{"compound": "diffusion of gallium via Si⁰–Si²⁺–O in Si(001)/SiO2 interface model B (entry 34, d(Si–Si) = 2.34 Å, ∠Si–O–Si = 145°)", "method": "r2SCAN (VASP, relaxed, mesh: 4)", "form. energy w.r.t. the atom in c-Si [eV]": 2.48}
{"compound": "Σ3(112) grain boundary in W with S at interstitial site 1", "method": "DFT (r2SCAN)", "grain-boundary free volume [Å]": 1.12, "resistance-area product [fΩ m²]": 2.147}
{"compound": "oxygen adsorbed on Mo(110) after dosing 99 L O2 at 450 K", "method": "r2SCAN (VASP, runs: 64)", "ΔE_ads for the last O atoms to adsorb [eV]": -3.79, "average O adsorption energy [eV]": -4.10}
{"compound": "substitutional Ga on Si site 1 (1 Ge and 3 Si neighbours) in plane 3 of the a-Ti0.50(Si,Ge)0.50/Si0.5Ge0.5 contact (wide sample 3)", "method": "HSE06+SOC", "impurity segregation energy from the bulk [eV]": -0.39, "shift in the Schottky barrier for electrons [eV]": 0.173}
{"compound": "O2 on a monolayer of Rh on Ir(111), with oxygen at 3/4 ML", "method": "the mean of r2SCAN and BEEF-vdW", "O2 dissociation barrier [eV]": 1.17, "O2 dissociative adsorption energy E_ads [eV]": -1.56, "initial work function before O2 adsorbs [eV]": 6.73}
{"compound": "Ru GB (10-13) with interstitial impurities (C at site 1, O at site 2)", "method": "PET-MAD (a learned potential, grain ang: 16, relaxed ang: 11)", "segregation energy normalised per defect [eV]": -0.71, "grain-boundary free volume [Å]": 0.655}
{"compound": "a (11-24) grain boundary in Ru with its roomy atom taken out", "method": "LDA (CP2K, on a learned potential's structure, grid ry: 600, mesh ang: 28, transmission mesh ang: 130)", "resistance-area product [fΩ m²]": 0.635}
{"compound": "a-Ti0.50Si0.50/Si contact sample 23 with interstitial Sb in the film (site 1, neighbors: 4 Ti, 5 Si)", "method": "r2SCAN (VASP, relaxed)", "impurity segregation energy from the bulk [eV]": -0.94, "shift in the Schottky barrier for electrons [eV]": -0.114, "ΔV on dopant incorporation [Å³]": 16.3}
{"compound": "(0001) twist boundary (Σ7 CSL) of Ru decorated with O in interstitial position 1 and S on the large-volume host site", "method": "DFT (r2SCAN)", "segregation energy normalised per defect [eV]": -1.67, "grain boundary excess energy [J m⁻²]": -0.0200, "grain-boundary free volume [Å]": 0.476, "resistance-area product [fΩ m²]": 0.704}
{"compound": "a-Ni0.50Si0.50/Si interface model 4 with S_Si in plane 2 (site 2, 4 Si in the first shell)", "method": "HSE06+SOC", "impurity segregation energy from the bulk [eV]": -1.80, "shift in the Schottky barrier for electrons [eV]": -0.645}
{"compound": "a-Hf0.50Si0.50/Si interface model 1 with B_Si in plane 2 (site 2, 4 Si in the first shell)", "method": "HSE06+SOC", "impurity segregation energy from the bulk [eV]": -0.88, "shift in the Schottky barrier for electrons [eV]": 0.421}
{"compound": "Si(001)/SiO2 interface (model A, ε = +0.7%) with Si hopping via O-Si⁴⁺-O around site 19 (θ(Si-O-Si) = 144°, 155°)", "method": "HSE06 (VASP, on relaxed structures, arrangements: 3)", "energy after the jump minus energy before [eV]": 1.18}
{"compound": "O adlayer formed by exposing a monolayer of Pd on Ru(0001) to 30 langmuir of O2 at 400 K", "method": "BEEF-vdW (VASP)", "ΔE_ads for the last O atoms to adsorb [eV]": -0.62, "average O adsorption energy [eV]": -0.61}
{"compound": "Sb hopping along Si³⁺-O-Si⁴⁺ at a Si(110)/SiO2 interface, model A (across 6: Si-O-Si 131°)", "method": "r2SCAN (VASP, relaxed, arrangements: 3)", "form. energy w.r.t. the atom in c-Si [eV]": 2.67}
{"compound": "Ir Σ3(111) grain boundary with C at interstitial site 1 (2-fold supercell)", "method": "r2SCAN (our DFT code, on a learned potential's structure, mesh ang: 28, transmission mesh ang: 130)", "resistance-area product [fΩ m²]": 0.523}
{"compound": "a-Mo0.33Si0.67/Si interface model 2 with Sb_Si in plane 2 (site 4, 4 Si in the first shell)", "method": "r2SCAN (our DFT code, on VASP's structure, spin orbit: False)", "impurity segregation energy from the bulk [eV]": -0.81, "shift in the Schottky barrier for electrons [eV]": -0.238}